Calculated properties

CaNiN (P42/mmc) / SevenNet-0 (machine-learned potential) / ΔEf: -0.71 eV/atom
MgCd2BeTe4 (Pm, monoclinic) / DFT (LDA) (remark: doubtful: it includes the strain energy of another functional's geometry) / ΔEf: -0.41 eV/atom
CsPdO6Br (P312, trigonal) / DFT (LDA) / ΔEf: -0.63 eV/atom
LaCu2Zn2B (P4/mmm, tetragonal) / AM05 / ΔEf: -0.09 eV/atom